When tetragonal CoInO₃ (P4mm) (at 6 gigapascals) is calculated with r2SCAN (remark: doubtful), the density of states N(E) averaged over approximately E_F ± 0.2 eV is 0.192 states/eV per atom.
We ran LDA on trigonal Pb₂GeSn (P3m1) and found that its density of states N(E) averaged over approximately E_F ± 0.2 eV is 0.379 states/eV per atom.
When trigonal RuMoN₂ (P3m1) (at 20 gigapascals) is calculated with revPBE, the density of states N(E) averaged over approximately E_F ± 0.2 eV is 0.672 states/eV per atom.
We ran r2SCAN on TiMoCu2 (P4mm) and found that its density of states N(E) averaged over approximately E_F ± 0.2 eV is 0.976 states/eV per atom and its average v_F is 2.255 10⁵ m/s.
When IrRhCo8 (P3m1) (+1.5% biaxial strain in the (0001) plane, other dimensions held) is calculated with PBE, the density of states N(E) averaged over approximately E_F ± 0.2 eV is 1.097 states/eV per atom, the spin polarisation of the electronic states near the Fermi level is -38.04 %, the largest atomic spin magnetic moment is 1.859 μB, the strain energy E_s is 8.326 meV/atom and the mean in-plane normal stress in the tension-positive convention is 7.540 GPa.
We ran PBEsol on trigonal Cu₂GeSTe₂ (P3m1) and found that its density of states N(E) averaged over approximately E_F ± 0.2 eV is 0.585 states/eV per atom.
We ran PBEsol on CoFe (Cmmm) (-3% biaxial strain in the (001) plane) and found that its density of states N(E) averaged over approximately E_F ± 0.2 eV is 0.944 states/eV per atom, its spin polarisation of the electronic states near the Fermi level is -57.35 %, its largest atomic spin magnetic moment is 2.459 μB and its mean in-plane normal stress in the tension-positive convention is -14.25 GPa. As measured, unstrained Fe0.5Co0.5 (alloy) has an ordered moment of 2.9 μB (for Fe, neutron diffraction).
We ran PBE+D3(BJ) on Hf2VS6 (C2/m) (+3.6% biaxial strain in the (010) plane) and found that its density of states N(E) averaged over approximately E_F ± 0.2 eV is 0.453 states/eV per atom, its spin polarisation of the electronic states near the Fermi level is 95.30 %, its largest atomic spin magnetic moment is 1.026 μB, its strain energy E_s is 14.00 meV/atom and its mean in-plane normal stress in the tension-positive convention is 3.028 GPa.
We ran r2SCAN on cubic Sc₂CoLi (Fm3̄m) and found that its density of states N(E) averaged over approximately E_F ± 0.2 eV is 0.628 states/eV per atom, its average v_F is 3.887 10⁵ m/s, its Voigt–Reuss–Hill shear modulus is 24.92 GPa, its Young's modulus (Voigt–Reuss–Hill average) is 67.63 GPa, its elastic modulus C11 is 139.2 GPa and its elastic modulus C12 is 48.55 GPa.
When orthorhombic Sn (Imma) (-1.5% isotropic strain within the (001) plane) is calculated with LDA, the density of states N(E) averaged over approximately E_F ± 0.2 eV is 0.435 states/eV per atom and the average v_F is 13.16 10⁵ m/s.
We ran PBEsol on tetragonal Ir₂VTa (P4/mmm) and found that its density of states N(E) averaged over approximately E_F ± 0.2 eV is 0.868 states/eV per atom and its average v_F is 4.314 10⁵ m/s.
When tetragonal TaBiPb₂O₆ (P4/mmm) is calculated with TPSS, the density of states N(E) averaged over approximately E_F ± 0.2 eV is 0.171 states/eV per atom.